First-principles data

TaS2 (space group R-3m), neutral S vacancy (site 1 of 2), 24-atom cell | vdW-DF-C09 | density of states within about 0.4 eV of the Fermi energy 0.454 states/eV per atom
GaAlN2 (space group P3m1), neutral H interstitial, 36-atom cell | DFT (PBEsol) | maximum host-atom displacement Δr_max 0.454 Å